| Crystal | Space group | System | Functional | Remark | Result | measured |
|---|---|---|---|---|---|---|
| In2BAs3 | P3m1 | - | PBEsol+D3 | - | density of states within about 0.2 eV of the Fermi level 0.063 states/eV per atom | - |
| Sc2GaAlO6 | R3 | neutral Al vacancy, 40-atom cell, from the pure elements | r²SCAN | - | formation energy 12.72 eV | - |
| ZnSiSb₂ | R3m | (112̄0)-oriented surface, 6.4-Å-thick slab | r2SCAN+SOC | - | work function 5.05 eV | - |
| molybdenum digermanide | - | (001) slab, ca. 12 Å thick | GGA-PBEsol | - | density of states within about 0.2 eV of the Fermi level 0.662 states/eV per atom | - |
| TaWMo₂P₄ | Amm2 | S_P defect (next to 3 Mo, 1 Ta and 2 W), 12.5% S substitution | r²SCAN | - | density of states within about 0.4 eV of the Fermi level 0.448 states/eV per atom | - |
| ordered ZnS₀.₆Se₀.₂Te₀.₂ | Imm2 | (010)-oriented surface, 3.9-Å-thick slab | HSEsol | - | ionization energy 5.72 eV | - |
| ordered Mg₀.₅Zn₀.₅Br₂ | C2/m | 2D sheet, 3 monolayers | HSE06@PBE | - | computed band gap 4.62 eV | - |
| CdZnAsI | R3m | (112̄0)-oriented surface, 8.9-Å-thick slab | GGA-PBE | - | ionization energy 5.21 eV | - |
| BiSb3SeTe5 | Cm | (010) surface, 4.3 Å film | GGA-PBE | - | mean distance to the nearest neighbour 2.758 Å; distance between the film's outermost nuclei 5.051 Å; shortest distance between two atoms 2.585 Å | - |
| InGa₂N₃ | P3m1 | neutral Vac_In defect (site 1 of 2), 36-atom supercell | PBE+D3(BJ) | doubtful: the moment doesn't fit the electron count, so bands are partly filled on this k-mesh | net spin moment of the cell 2.75 μB; largest spin moment on one atom 0.846 μB | - |
| In₂Ga₄N₃As₃ | P3m1 | - | MACE-MPA-0 (machine-learned potential) | - | bulk modulus 80 GPa | - |
| ordered Hf₀.₅Zr₀.₂₅Ti₀.₂₅O₂ | Pmm2 | - | HSE | - | computed widest gap near the Fermi level 4.982 eV; computed gap between filled and empty levels 4.982 eV | - |
| ordered Hf₀.₅Zr₀.₅O₂ | P2₁ | N_O defect (site 2 of 4), 12.5% N substitution | HSE06@PBE | - | computed widest gap near the Fermi level 2.228 eV; computed gap between filled and empty levels 1.765 eV; net spin moment of the cell 1 μB; largest spin moment on one atom 0.260 μB | - |
| NaGaSe2 | I4/mcm | neutral Ga vacancy, 32-atom cell | GGA-PBEsol | doubtful: the moment doesn't fit the electron count, so bands are partly filled on this k-mesh | net spin moment of the cell 2.045 μB; largest spin moment on one atom 0.169 μB | - |
| NbMoCo₄ | F4̄3m | Zr_Nb defect, sublattice concentration 1/4 | GGA-PBEsol | - | substitution energy -0.26 eV | - |
| ordered Sn₀.₇₅Si₀.₂₅O₂ | Cmmm | neutral Vac_O defect (next to 1 Si), 24-atom cell, chemical potentials of the pure elements | GGA-PBEsol | - | formation energy 4.00 eV | - |
| AuCu₃ | - | (111) slab, ca. 11 Å thick | GGA-PBEsol | - | lattice constant a 5.249 Å; mean distance to the nearest neighbour 2.584 Å; height between the outermost atoms 8.634 Å | - |
| ordered Zr₀.₅Ti₀.₅Si₂ | Amm2 | (010)-oriented surface, 7.2-Å-thick slab | LDA | - | work function 4.30 eV | - |
| ordered Ga₀.₈Al₀.₂P | - | (100) slab, ≈9-Å-thick layer, film plane {310} in the underlying cubic frame, outermost Ga exchanged for B | RPBE+D3+SOC | - | electron affinity 4.52 eV | - |
| tetragonal tungsten disilicide | I4/mmm | (001)-oriented surface, 7.8-Å-thick slab | revPBE | - | work function 4.37 eV | WSi2 (I4/mmm): work function 4.62 eV |
| LaIrGe3 | I4mm | (100) surface, 8.9 Å film | PET-OMat-S (machine-learned potential) | - | surface energy 0.92 J/m² | - |
| TaNbO5 | P21/m | neutral Ta vacancy, 28-atom cell, from the pure elements | MACE-MPA-0+D3(BJ) (machine-learned potential) | - | formation energy 13.37 eV | - |
| BaTaS₃ | P6₃/mmc | (101̄0)-oriented surface, 11.7-Å-thick slab | GGA-PBEsol | - | surface energy 0.29 J/m² | - |
| ScTaC₂ | R3̄m | - | PET-OMat-S (machine-learned potential) | - | elastic constant C44 173.5 GPa; Poisson's ratio (Hill average) 0.202; longitudinal speed of sound in a polycrystal 7.228 km/s; transverse speed of sound in a polycrystal 4.419 km/s; elastic Debye temperature 638.4 K | - |